Computed values

Within r2SCAN, hexagonal ScB5N6 (space group P-62m) is found to have a calculated band gap of 2.86 eV.
orthorhombic Ru7Ni3 (space group Amm2) (under biaxial strain of +1.6% in the (100) plane, other dimensions fixed) was studied in r2SCAN, where its calculated band gap equals 0.00 eV.
In2AlAs3 (space group P3m1) was studied in r2SCAN0, where its calculated band gap equals 1.87 eV.
Within HSE06, hexagonal Ca6MnN5 (space group P6_3/mcm) (FM state) is found to have a calculated band gap of 2.18 eV.